DFT results

Compound; System; Functional; Remark; Core-level Hf 4f7/2 binding energy (from the vacuum level of the adsorbate-free surface, calibrated to one measured line) [eV]
bare monoclinic HfO2(-111); "surface Hf atom (bonded to 6 O, and to Br of the adsorbate; 1.3 Å below the adsorbate-free surface's top heavy atom) beside reacted HBr (split into Br (on Hf) and H (on O)), coverage 0.76 per nm²"; HSE06 ΔSCF on r²SCAN+rVV10 geometries; "its lab check passed, but had no case like this; its calibration, in a metal, may not carry over; other products may be lower; less sure for a transition metal in a compound"; 21.62